DFT results

compound  case  functional  remark  result
gas-phase reaction MoCpMe(CO)3 + NH3 → MoMe(NH2)(CO)3 + CpH  -  ωB97M(2)//PBE0-D3(BJ)  not checked against measurements  reaction enthalpy at 298 K 234.1 kJ/mol
gas-phase reaction AlH2(OH) → AlH + H2O  -  ωB97M-V//PBE0-D3(BJ)  not checked against measurements  reaction enthalpy at 298 K 248.4 kJ/mol; Δ_rG (298 K, 1 bar) 211 kJ/mol; Δ_rG (500 K, 1 bar) 187 kJ/mol; Δ_rG (700 K, 1 bar) 162 kJ/mol
gas-phase reaction TiCp2Cl2 + H2 → TiCpHCl2 + CpH  -  ωB97M(2)//PBE0-D3(BJ)  not checked against measurements  reaction enthalpy at 298 K 135.9 kJ/mol
metathesis reaction InCl3 + Al(C2H5)3 → In(C2H5)Cl2 + Al(C2H5)2Cl in the gas phase  -  ωB97M-V//ωB97X-D3(BJ)  not checked against measurements  enthalpy of reaction at 298 K -79.0 kJ/mol; free enthalpy of reaction Δ_rG at 100 °C and 1 bar -85.3 kJ/mol; free enthalpy of reaction Δ_rG at 200 °C and 1 bar -87.0 kJ/mol; free enthalpy of reaction Δ_rG at 300 °C and 1 bar -88.7 kJ/mol; free enthalpy of reaction Δ_rG at 400 °C and 1 bar -90.4 kJ/mol
gas-phase reaction NiBr2 + SiH4 → NiHBr + SiH3Br  -  PBE0-D3(BJ)  not checked against measurements  reaction enthalpy at 298 K 77.7 kJ/mol; entropy of reaction at 298 K and 1 bar 33 J/(mol K)
gas-phase reaction Ir(CH2CHCHCH2)Cp → IrCp + CH2CHCHCH2  -  RPBE//PBE0-D3(BJ)  not checked against measurements  reaction enthalpy at 298 K 381.1 kJ/mol
gas-phase reaction SiMe3(NEt2) → SiMe3(NHEt) + C2H4  -  ωB97M(2)//PBE0-D3(BJ)  not checked against measurements  reaction enthalpy at 298 K 74.8 kJ/mol
gas-phase reaction Al(N(CH3)2)2(iPr-amd) → Al(CH3CH(CH2)NC(CH3)NCH(CH3)CH3)(N(CH3)2) + HN(CH3)2  iPr-amd: N,N'-diisopropylacetamidinate  r2SCAN-D4//PBE0-D3(BJ)  not checked against measurements  reaction enthalpy at 298 K 212.8 kJ/mol
gas-phase ligand exchange Cu(Me-amd) + AlCl3 → CuCl + Al(Me-amd)Cl2  Me-amd: N,N'-dimethylacetamidinate  ωB97M-V//ωB97X-D3(BJ)  not checked against measurements  enthalpy of reaction at 298 K -145.9 kJ/mol; free enthalpy of reaction Δ_rG at 100 °C and 1 bar -140.4 kJ/mol; free enthalpy of reaction Δ_rG at 200 °C and 1 bar -138.0 kJ/mol; free enthalpy of reaction Δ_rG at 300 °C and 1 bar -135.4 kJ/mol; free enthalpy of reaction Δ_rG at 400 °C and 1 bar -132.8 kJ/mol
the gas-phase abstraction Ga(CH3)3 + Cl → Ga(CH2)(CH3)2 + HCl  -  r2SCAN-D4//ωB97X-D3(BJ)  -  enthalpy of reaction at 298 K -30.4 kJ/mol
the gas-phase reaction VMe4 + H2O → VMe3(OH) + CH4  -  r2SCAN-D4//PBE0-D3(BJ)  not checked against measurements  reaction enthalpy at 298 K -161.9 kJ/mol
gas-phase reaction WOCl4 + NH3 → WOCl3(NH2) + HCl  -  PBE0-D3(BJ)  not checked against measurements  reaction enthalpy at 298 K 25.8 kJ/mol; entropy of reaction at 298 K and 1 bar 13 J/(mol K)
gas-phase abstraction from TiBr4 by atomic hydrogen to form TiBr3 and HBr  -  ωB97M-V//ωB97X-D3(BJ)  this method missed its lab check on transition metals' reaction enthalpies  enthalpy of reaction at 298 K -89.2 kJ/mol; free enthalpy of reaction Δ_rG at 100 °C and 1 bar -111.5 kJ/mol; free enthalpy of reaction Δ_rG at 200 °C and 1 bar -117.5 kJ/mol; free enthalpy of reaction Δ_rG at 300 °C and 1 bar -123.1 kJ/mol; free enthalpy of reaction Δ_rG at 400 °C and 1 bar -128.6 kJ/mol
the gas-phase reaction Hf(OMe)3(OtBu) → Hf(OH)(OMe)3 + Me2C=CH2  -  CCSD(T)//PBE0-D3(BJ)  not checked against measurements  reaction enthalpy at 298 K 71.8 kJ/mol
gas-phase reaction HMe-amd → CH3NHC(CH3)N + CH3  HMe-amd: N,N'-dimethylacetamidine  PBE0-D3(BJ)  -  reaction enthalpy at 298 K 317.0 kJ/mol; entropy of reaction at 298 K and 1 bar 169 J/(mol K)
vapor-phase SiCl2 insertion into a bond of HfI4 producing Hf(SiCl2I)I3  -  ωB97M-V//ωB97X-D3(BJ)  this method missed its lab check on transition metals' reaction enthalpies; the bond is only partly broken in the product  enthalpy of reaction at 298 K -49.9 kJ/mol; free enthalpy of reaction Δ_rG at 100 °C and 1 bar 10.2 kJ/mol; free enthalpy of reaction Δ_rG at 200 °C and 1 bar 27.2 kJ/mol; free enthalpy of reaction Δ_rG at 300 °C and 1 bar 44.1 kJ/mol; free enthalpy of reaction Δ_rG at 400 °C and 1 bar 61.1 kJ/mol
reaction SiH2Cl2(g) + Si2H6(g) → SiH3SiHCl2(g) + SiH4(g)  -  ωB97M-V//ωB97X-D3(BJ)  not checked against measurements  enthalpy of reaction at 298 K 0.1 kJ/mol; free enthalpy of reaction Δ_rG at 100 °C and 1 bar 1.6 kJ/mol; free enthalpy of reaction Δ_rG at 200 °C and 1 bar 2.3 kJ/mol; free enthalpy of reaction Δ_rG at 300 °C and 1 bar 3.0 kJ/mol; free enthalpy of reaction Δ_rG at 400 °C and 1 bar 3.9 kJ/mol
the gas-phase reaction Bi(NMe2)3 + HF → BiF(NMe2)2 + HNMe2  -  ωB97M-V//PBE0-D3(BJ)  not checked against measurements  reaction enthalpy at 298 K -70.5 kJ/mol; Δ_rG (298 K, 1 bar) -84 kJ/mol; Δ_rG (500 K, 1 bar) -93 kJ/mol; Δ_rG (700 K, 1 bar) -101 kJ/mol
gas-phase reaction CH3CH(CH3)NCHCHNH → CH3CHCH3 + NHCHCHN  -  r2SCAN+rVV10//PBE0-D3(BJ)  not checked against measurements  reaction enthalpy at 298 K 290.5 kJ/mol
the gas-phase reaction cyclo[CHCHCHCHCHCHCHCH] → cyclo[CCHCHCHCHCHCHCH] + H  -  rev-vdW-DF2//PBE0-D3(BJ)  -  reaction enthalpy at 298 K 379.4 kJ/mol
gas-phase reaction IrH(CO)4 → IrH(CO)3 + CO  -  ωB97M(2)//PBE0-D3(BJ)  not checked against measurements  reaction enthalpy at 298 K 108.7 kJ/mol
metathesis reaction GeCl4 + Al(CH3)3 → GeCl3CH3 + Al(CH3)2Cl in the gas phase  -  PBE0-D3(BJ)//ωB97X-D3(BJ)  not checked against measurements  enthalpy of reaction at 298 K -122.9 kJ/mol
gas-phase reaction Al(CH3CH(CH2)CH3)2Br → Al(CH3CH(CH2)CH3)2 + Br  -  ωB97M-V//PBE0-D3(BJ)  not checked against measurements  reaction enthalpy at 298 K 448.3 kJ/mol
metathesis reaction InCl3 + AlH(CH3)2 → InHCl2 + Al(CH3)2Cl in the gas phase  -  CCSD(T)//ωB97X-D3(BJ)  not checked against measurements  enthalpy of reaction at 298 K -81.5 kJ/mol
gas-phase reaction Pb(OiPr)2 → PbH(OiPr) + Me2CO  -  ωB97M-V//PBE0-D3(BJ)  not checked against measurements  reaction enthalpy at 298 K 108.0 kJ/mol; Δ_rG (298 K, 1 bar) 54 kJ/mol; Δ_rG (500 K, 1 bar) 16 kJ/mol; Δ_rG (700 K, 1 bar) -23 kJ/mol
gas-phase reaction Zr(iBu)Cl3 → ZrHCl3 + Me2C=CH2  -  ωB97M-V//PBE0-D3(BJ)  not checked against measurements  reaction enthalpy at 298 K 123.7 kJ/mol; Δ_rG (298 K, 1 bar) 73 kJ/mol; Δ_rG (500 K, 1 bar) 36 kJ/mol; Δ_rG (700 K, 1 bar) 0.0 kJ/mol
gas-phase reaction Al(N(CH3)2)2(acac) → Al(N(CH3)2)2(CH3) + CH3C(O)CHCO  acac: acetylacetonate  rev-vdW-DF2//PBE0-D3(BJ)  not checked against measurements  reaction enthalpy at 298 K 315.7 kJ/mol
gas-phase reaction Si(CH3)2(N(CH3)2)2 + Si(OCH3)(OSiH3)3 → Si(CH3)2(N(CH3)2)(OSi(OSiH3)3) + N(CH3)3  second reactant: a molecular model of a methoxy group; surface modeled: silica  ωB97M-V//ωB97X-D3(BJ)  not checked against measurements  enthalpy of reaction at 298 K -122.4 kJ/mol; free enthalpy of reaction Δ_rG at 100 °C and 1 bar -97.6 kJ/mol; free enthalpy of reaction Δ_rG at 200 °C and 1 bar -92.6 kJ/mol; free enthalpy of reaction Δ_rG at 300 °C and 1 bar -87.9 kJ/mol; free enthalpy of reaction Δ_rG at 400 °C and 1 bar -83.4 kJ/mol
the gas-phase reaction Mo((CH3)3CN)2Cl2 → Mo((CH3)3CN)Cl2 + (CH3)3CN  -  RPBE//PBE0-D3(BJ)  not checked against measurements; a species has a lower, rearranged form  reaction enthalpy at 298 K 406.8 kJ/mol
the gas-phase reaction ZrCp2Me2 + H2O → ZrCpMe2(OH) + CpH  -  ωB97M-V//PBE0-D3(BJ)  not checked against measurements  reaction enthalpy at 298 K 39.5 kJ/mol; Δ_rG (298 K, 1 bar) 23 kJ/mol; Δ_rG (500 K, 1 bar) 12 kJ/mol; Δ_rG (700 K, 1 bar) 1 kJ/mol
gas-phase reaction ZrCl3(OEt) → ZrCl3(OH) + C2H4  -  CCSD(T)//PBE0-D3(BJ)  not checked against measurements  reaction enthalpy at 298 K 71.3 kJ/mol
gas-phase reaction AlH2F → AlH + HF  -  ωB97M-V//PBE0-D3(BJ)  not checked against measurements  reaction enthalpy at 298 K 294.7 kJ/mol; Δ_rG (298 K, 1 bar) 259 kJ/mol; Δ_rG (500 K, 1 bar) 234 kJ/mol; Δ_rG (700 K, 1 bar) 210 kJ/mol